First-principles data

[HSE] Cr8Ru5, (10-11) film, about 8 Å thick: calculated band gap E_g = 0.00 eV
[GGA-PBEsol] C14 YRu2, (10-10) facet, 13.5 Å thick film: calculated band gap E_g = 0.00 eV [experimental value: bulk YRu2 (C14, P63/mmc): band gap = 0 eV (a metal, no gap)]
[HSE] cubic Cu2CdO4 [No. 227]: calculated band gap E_g = 0.00 eV
[HSE] monoclinic Ga5N3As2 [No. 5]: calculated band gap E_g = 1.44 eV
[HSE06+D3(BJ)] triclinic TaNbMoS5Se [No. 1]: calculated band gap E_g = 0.00 eV
[vdW-DF-cx] ScZr4Ru5 [P4/mmm]: calculated band gap E_g = 0.00 eV
[GGA-PBEsol] tetragonal NbNi2Al [No. 123], (110) facet, 13.7 Å thick film: calculated band gap E_g = 0.00 eV [experimental value: bulk NbNi2Al (Heusler, Fm-3m): band gap = 0 eV (a metal, no gap)]
[HSE] tetragonal Th2Ge [No. 140]: calculated band gap E_g = 0.00 eV
[HSE] MgZnSi2N4 [I-4]: calculated band gap E_g = 4.57 eV
[HSE03] rhombohedral La2PtSe [No. 166], (10-10) facet, 12.0 Å thick film: calculated band gap E_g = 0.00 eV
[HISS] tetragonal ZrWCoSi2 [No. 119], (100) facet, 5.6 Å thick film: calculated band gap E_g = 0.00 eV
[GGA-PBEsol] tetragonal LaPt3Sb [No. 107]: calculated band gap E_g = 0.00 eV
[mBEEF] hexagonal Ta4Cu3 [No. 191]: calculated band gap E_g = 0.00 eV
[DFT-LDA] rhombohedral Cd4ZnSe5 [No. 160], (11-20) facet, 8.5 Å thick film: calculated band gap E_g = 1.34 eV
[GGA-PBEsol] cubic Li2CaGe [No. 225], (110) facet, 13.9 Å thick film: calculated band gap E_g = 0.00 eV
[HISS] FePd2Cu, (100) film, about 8 Å thick ({110} on the underlying tetragonal axes): calculated band gap E_g = 0.00 eV